r2SCAN molecular dynamics predicts that the recoil ejection of GeH2 from the surface of HCl-modified H:Si0.5Ge0.5(100)-(2×1) (2.4 added HCl/nm², originally one H per dimer atom) (kick along the outward normal to the group GeH2 as a whole, which has 2 Ge-Si bonds to the surface and whose Ge lies 3.18 Å below the highest atom, 1.22 nm² cell at 0 K, one trajectory after a recoil of 6.415 eV) has a magnetic moment summed over the atomic spheres of the GeH2 at 13.99 fs of 0.00 μ_B, a magnetic moment summed over the atomic spheres of the GeH2 at 27.19 fs of 0.00 μ_B, a magnetic moment summed over the atomic spheres of the GeH2 at 44.79 fs of 0.00 μ_B, a magnetic moment summed over the atomic spheres of the GeH2 at 71.19 fs of 0.00 μ_B, a magnetic moment summed over the atomic spheres of the GeH2 at 118.8 fs of 0.00 μ_B and a magnetic moment summed over the atomic spheres of the GeH2 at 176.91 fs of 0.00 μ_B.